Calculated properties

With r2SCAN+rVV10, we obtain for the removal of one surface atom as RuCl3(g) on Cl-covered Ru(0001) at a coverage of 7.9 Cl atoms/nm², starting from the clean surface (cell area 0.76 nm²) (remark: not checked against measurements; an upper bound) a ΔE_removal at the most favorable site found, with any ligands drawn from the surface of 7.35 eV.